crystal; system; method; remark; reaction barrier measured from the adsorbed initial state [eV]; E(TS) − E(separated reactants) [eV]; energy barrier for the back reaction from the adsorbed product complex [eV]
amorphous SiO2 surface with 1.4 free OH/nm²; "etch step (*O)2SiF2 + HF(g) + H2O(g) → (*O)SiF3 + *OH + H2O(g) (HF breaking the Si-O back bond, with H2O as the proton's relay; once the site has reacted with 1 HF), at the Si that starts bonded to F at 1.58, F at 1.58, O at 1.59 and O at 1.61 Å, whose 1.61 Å bond breaks, 1.45 nm² cell"; HSE06-D3(BJ)//r2SCAN+rVV10 with a ωB97M-V cluster correction; "r2SCAN+rVV10 missed its lab check on barriers; one patch of a glass that a learned potential made; one site of one small amorphous model; the surface is metastable, as it has a lower form"; 1.12; -0.08; 1.33